First-principles data

[r²SCAN] low-density a-InGaZnO4 (ρ = 4.75 g/cm³), Zn atom (bonded to 4 O; 3.86 Å from the defect) at interstitial H (charge -1; as H on metal; nearest metals Zn at 1.6 Å, Zn at 1.7 Å, Ga at 3.7 Å, In at 3.8 Å and Zn at 3.9 Å) (remark: not checked against measurements; a learned potential made the glass; usually not the lowest form at this charge; includes a lasting rearrangement of the glass; without the cell's charged background, about 0.2 eV higher per unit of positive charge; with the core hole its sign may differ): initial-state ΔBE(Zn 1s) vs. the Zn mean in the defect-free film = 0.28 eV, initial-state zinc 1s core-electron binding energy minus that of the same atom without the defect = 0.07 eV